## V₇Fe₆ [R3̄m]
PET-OMat-S (machine-learned potential) results
enthalpy of formation: -0.12 eV/atom

## Hf₂ZrTi₂N₅ [Imm2]
r2SCAN results
length of lattice vector a: 3.138 Å
b-axis lattice constant: 4.440 Å
unit-cell parameter c: 15.68 Å
crystallographic density D_x: 9.332 g/cm³
average nearest-neighbor distance ⟨d_NN⟩: 2.199 Å
d_min(Ti–first shell): 2.184 Å

## Ni₃Pb₂ [R3̄m]
LDA results
calculated VBM–CBM gap: 0.00 eV

## BeZnSeTe [Pmm2]
HSE06@PBE results
calculated VBM–CBM gap: 2.17 eV

## 19H-SiC, +0.5% isotropic strain within the (101̄0) plane
GLLB-SC results
calculated VBM–CBM gap: 3.22 eV
experiment: unstrained SiC (phase not stated): band gap = 3.23 eV (one of several polytypes)

## InS, isolated sheet, strained +3% along both in-plane axes
PBE results
E_vac − E_VBM: 6.18 eV

## 2H-WSe₂ [P6₃/mmc], under uniaxial strain of -3.6% in the [0001] direction
GFN1-xTB (tight binding) results
E_strain: 7.323 meV atom⁻¹
uniaxial stress (tension positive): -3.876 GPa

## PbGeSSe [Pm]
GLLB-SC results
electron effective mass: 0.38 m₀

## AlBN₂ [P3m1]
PBEsol results
remark: without LO-TO splitting
top zone-centre optical mode: 1200 cm⁻¹

## WTiSe₂Te₂ [P3m1]
PBE results
remark: doubtful: it includes the strain energy of another functional's geometry
enthalpy of formation: -0.49 eV/atom

## In₂Ga₂N₃As [P3m1], under an applied pressure of 4 GPa
r²SCAN+D3(BJ) results
length of lattice vector a: 3.185 Å
unit-cell parameter c: 13.94 Å
crystallographic density D_x: 6.593 g/cm³
average nearest-neighbor distance ⟨d_NN⟩: 2.060 Å
d_min(N–first shell): 1.930 Å
longest N–neighbour distance in the first coordination sphere: 2.153 Å

## Al₃Ni [Pm3̄m]
LAK results
calculated VBM–CBM gap: 0.00 eV
experiment: Al3Ni (Pnma): band gap = 0 eV (metallic, no gap)